DFT results

| Compound | Symmetry | Case | Theory | Remark | Result |
|---|---|---|---|---|---|
| Al$_5$InN$_3$P$_3$ | P3m1 | Sb atom occupying a P lattice site (Sb$_{P}$) (next to 3 Al and 1 In), substitution level 1/12 | DFT-r2SCAN | - | a-axis length 3.607 Å; length of lattice vector c 16.80 Å; average nearest-neighbor distance at the 4-coordinate dopant site 2.672 Å; ΔV$_{atom}$/V$_{atom}$ 1.022 % |
| S$_2$Sc$_2$Se(100) slab | Immm | 14.9 Å thick film | DFT-HSE06 | - | calculated bandgap energy 2.08 eV |
| Sr2ScNbO6 | P21/c | (010) surface, 8.5 Å film | r²SCAN+rVV10 | doubtful: it includes the strain energy of another functional's geometry | γ$_{surf}$ 1.53 J/m² |
| BaCuSn(110) slab | C2/m | 16.6 Å thick film | DFT-PBEsol | - | average distance from each atom to its closest neighbor 2.743 Å; z$_{max}$ − z$_{min}$ of the slab's atomic positions 15.28 Å; shortest interatomic distance d$_{min}$ 2.420 Å |
| BPt$_2$ | P6$_3$/mmc | Ni atom occupying a Pt lattice site (Ni$_{Pt}$), substitution level 1/16 | AM05 | - | average DOS within approximately ±0.4 eV of the Fermi level 0.507 states/eV per atom |
| IN$_3$Rb$_2$(100) slab | P4/mbm | 15.5 Å thick film | DFT-HSE06 | - | γ$_{surf}$ 0.14 J/m² |
| Hf2CoNi6 | C2/m | (001) surface, 11.9 Å film | DFT-r2SCAN | - | average DOS within approximately ±0.2 eV of the Fermi level 0.932 states/eV per atom; spin polarization P close to the Fermi level -36.56 %; largest local spin magnetic moment μ$_{spin}$ 1.514 μB |
| AuCu2Zn | Pmm2 | Ag substituting for Zn, 1 in 8 | DFT-PBEsol | - | ΔE$_{sub}$ 0.51 eV |
| FeIr3Ag2Rh10 | Pmm2 | far pair | DFT (LDA) | doubtful | total magnetization of the cell 3.496 μB |
| Pt$_4$SrY$_4$ | C2/m | - | SG4 | - | average DOS within approximately ±0.4 eV of the Fermi level 0.686 states/eV per atom |
| BrClZr | P2$_1$/m | - | PET-OMat-S+D3(BJ) (machine-learned potential) | - | K$_0$ 36 GPa |
| BaBiO$_6$Rh(11$\bar{2}$0) slab | P312 | 8.1 Å thick film | DFT-HSE06 | - | calculated bandgap energy 0.81 eV |
| Mo$_6$Nb$_2$W | C2/m | - | DFT-HSE06 | doubtful: it includes the strain energy of another functional's geometry | heat of formation -0.07 eV/atom |
| AlCo$_4$Mn$_3$ | I4/mmm | - | mBEEF | - | average DOS within approximately ±0.4 eV of the Fermi level 0.696 states/eV per atom; spin polarization P close to the Fermi level 50.55 %; largest local spin magnetic moment μ$_{spin}$ 3.162 μB |
| Al$_2$Ir$_3$Ta | P4/mmm | Ni atom occupying an Al lattice site (Ni$_{Al}$), substitution level 1/8 | DFT-PBEsol | - | average DOS within approximately ±0.4 eV of the Fermi level 0.457 states/eV per atom; spin polarization P close to the Fermi level -5.99 %; largest local spin magnetic moment μ$_{spin}$ 0.552 μB |
| Co$_4$NiPd(11$\bar{2}$0) slab | P3m1 | 7.6 Å thick film | DFT-HSE06 | doubtful: the run may have ended in a false, metastable or unconverged electronic or spin state | average DOS within approximately ±0.2 eV of the Fermi level 0.197 states/eV per atom; spin polarization P close to the Fermi level 9.09 %; largest local spin magnetic moment μ$_{spin}$ 2.172 μB |
| MnAl2Ge | Cmcm | (001) surface, 15.7 Å film | DFT-HSE06 | - | average DOS within approximately ±0.2 eV of the Fermi level 0.339 states/eV per atom; spin polarization P close to the Fermi level -1.12 %; largest local spin magnetic moment μ$_{spin}$ 3.002 μB |
| AlCu$_4$La$_2$Sn$_3$ | C222 | Zn atom occupying a Sn lattice site (Zn$_{Sn}$) (4-fold site), substitution level 1/9 | optB88-vdW | - | average DOS within approximately ±0.4 eV of the Fermi level 0.428 states/eV per atom |
| InPtRh$_2$ | I4/mmm | neutral missing In atom (V$_{In}$), 32-site supercell | DFT-r2SCAN | - | mean radial displacement of the defect's first coordination shell (positive outward) -0.103 Å; displacement d$_{max}$ of the most displaced host atom 0.116 Å |
| F$_6$Mn$_2$Sr | P$\bar{3}$1m | - | DFT-r2SCAN | - | net magnetization 1.11 μ_B/atom |
| Pb$_3$Se$_3$SnTe(110) slab | P4mm | 15.7 Å thick film | WC | - | EA 3.83 eV |
| GaIn$_6$P$_7$ | R3 | Se atom occupying a P lattice site (Se$_{P}$) (site 3 of 3), substitution level 1/14 | DFT-r2SCAN | - | a-axis length 11.00 Å; length of lattice vector c 10.18 Å; average nearest-neighbor distance at the 4-coordinate dopant site 2.696 Å; ΔV$_{atom}$/V$_{atom}$ 2.026 % |
| AlGa$_3$NP$_3$ | Pmm2 | Si atom occupying a Ga lattice site (Si$_{Ga}$) (site 3 of 3), substitution level 1/12 | DFT-HSE06 | doubtful: it includes the strain energy of another functional's geometry | ΔE$_{sub}$ 1.33 eV |
| Bi$_2$MgO$_4$(010) slab | C2/m | 5.0 Å thick film | PBEsol+D3(BJ) | - | EA 3.54 eV |